Calculated properties

Compound, Symmetry, Functional, Result
MnP-type RhAs, -, HSE06 with spin-orbit coupling, "HSE06 band gap including spin–orbit coupling 0.00 eV; E_inv (HSE06, negative for inverted bands) -0.67 eV"
ordered Sn₀.₅Ge₀.₅Se, Pmc2₁, HSE06 with spin-orbit coupling, HSE06 band gap including spin–orbit coupling 0.90 eV
Ga₂BiAs (gallium bismuth arsenide), P4̄m2, HSE06 with spin-orbit coupling, HSE06 band gap including spin–orbit coupling 0.00 eV
MgO₂ (magnesium oxide), Pa3̄, HSE06 with spin-orbit coupling, HSE06 band gap including spin–orbit coupling 6.33 eV; HSE06 topological band gap 0.00 eV